First-principles data

Q: What does ωB97X-D3(BJ) give for the gas-phase ligand exchange TiBr4 + In(CH3)3 → Ti(CH3)Br3 + In(CH3)2Br?
A: The r(Ti–C) for the bond formed in the first product is 2.01 angstrom, the Mayer bond index for the Ti-C bond formed in the first product is 1.23, the Hirshfeld charge of Ti in the first product is 0.37 e, the d(In–Br) of the new bond in the second product is 2.49 angstrom, the MBO(In–Br) for the new bond in the second product is 0.93 and the Hirshfeld partial charge q(In) in the second product is 0.59 e.